crystal, symmetry, case, method, remark, result
Li2CuAsS4, I-42m, "Ni substituting for Li, 1 in 8", DFT (r2SCAN), doubtful, calculated HOMO-LUMO gap 0.223 eV
In2AsSb, Cm, "Hf substituting for In (site 6 of 8), 1 in 24", DFT-PBEsol, -, calculated HOMO-LUMO gap 0.000 eV
CoGeTe, "Pbca, No. 61", "neutral Co vacancy, 24-atom simulation cell", hybrid DFT (HSE06), -, calculated HOMO-LUMO gap 0.000 eV
Ti₃Ni₄Si₄, "C2/m, No. 12", "neutral Si vacancy (9-fold site), 33-atom simulation cell", DFT (r2SCAN), -, calculated HOMO-LUMO gap 0.000 eV
In₄Ga₂PAs₅, "C2, No. 5", "In-site Pb (next to 3 As and 1 P), 1 out of 12", hybrid DFT (HSE06), -, calculated HOMO-LUMO gap 0.000 eV
monoclinic WO3, P21/c, "Ga substituting for W (site 1 of 2), 1 in 8", r²SCAN0, -, calculated HOMO-LUMO gap 2.784 eV; total spin magnetic moment of the cell 3 μB; maximum local spin moment 0.841 μB
Sr3V2O8, R-3m, "Sn substituting for V, 25% Sn", r²SCAN+rVV10, doubtful: the cell's symmetry or starting geometry may have kept it from a lower structure, calculated HOMO-LUMO gap 0.000 eV
monoclinic InVO₄, "C2/m, No. 12", "vanadium-site Hf (site 1 of 2), 1 out of 4", MS1, -, calculated HOMO-LUMO gap 1.612 eV
LiFeMoO4Cl, P21/m, "In substituting for Fe, 1 in 4", hybrid DFT (HSE06), -, calculated HOMO-LUMO gap 0.661 eV; total spin magnetic moment of the cell 11 μB; maximum local spin moment 3.556 μB
NbCoCuIn, "F4̄3m, No. 216", "Co-site Ru, 1 out of 8", hybrid DFT (HSE06), -, calculated HOMO-LUMO gap 0.000 eV
In₆PAs₂Sb₃, "P3m1, No. 156", "As-site Te (site 2 of 2), 1 out of 6", optB88-vdW, -, calculated HOMO-LUMO gap 0.000 eV
TlSe-type InGaTe₂, "I4/mcm, No. 140", "Ga-site Si, 1 out of 8", DFT-PBEsol, -, calculated HOMO-LUMO gap 0.000 eV
SrAl4O7, C2/c, "Au substituting for Al (site 1 of 2), 1 in 8", HLE17, -, calculated HOMO-LUMO gap 1.219 eV
PdCuGaO₄, "Imma, No. 74", "neutral Cu on the Pd site, 28-atom simulation cell", DFT-PBEsol, "doubtful: the moment doesn't fit the electron count, so bands are partly filled on this k-mesh", calculated HOMO-LUMO gap 0.000 eV
In8PAs7, Cm, "Pb substituting for In (site 5 of 8), 1 in 16", hybrid DFT (HSE06), -, calculated HOMO-LUMO gap 0.000 eV
In₃Al₃P₅As, "P1, No. 1", "In-site Si (site 2 of 3), 1 out of 6", DD-r²SCANH, -, calculated HOMO-LUMO gap 0.000 eV
V₅S₈, "C2/m, No. 12", "vanadium-site Bi (site 1 of 3), 1 out of 10", DFT-PBEsol, "doubtful: the moment doesn't fit the electron count, so bands are partly filled on this k-mesh", calculated HOMO-LUMO gap 0.000 eV
delta′-SrSiO₃, -, "Si-site In (site 1 of 2), 1 out of 8", DSH, -, calculated HOMO-LUMO gap 5.266 eV; total spin magnetic moment of the cell 1 μB; maximum local spin moment 0.900 μB
Si2N2O, Cmc21, "Pt substituting for Si, 1 in 16", GW (G0W0 from PBEsol), -, calculated HOMO-LUMO gap 2.286 eV
ZrPdSi, "Pnma, No. 62", "Zr-site Ti, 1 out of 8", hybrid DFT (HSE06), -, calculated HOMO-LUMO gap 0.000 eV
SnGe₆, "P1̄, No. 2", -, SG4, -, calculated HOMO-LUMO gap 0.000 eV
Sr₄AuN₂I, "R3̄m, No. 166", "neutral Sr vacancy (site 2 of 2), 32-atom simulation cell", hybrid DFT (HSE06), -, calculated HOMO-LUMO gap 0.147 eV; total spin magnetic moment of the cell 2 μB; maximum local spin moment 0.651 μB
SnSi₆Ge₇, "Cm, No. 8", "neutral Si vacancy (site 4 of 6), 42-atom simulation cell", hybrid DFT (HSE06), -, calculated HOMO-LUMO gap 0.000 eV
cinnabar-type HgTe, -, "Hg-site Sc, 1 out of 12", DFT-PBEsol, -, calculated HOMO-LUMO gap 0.000 eV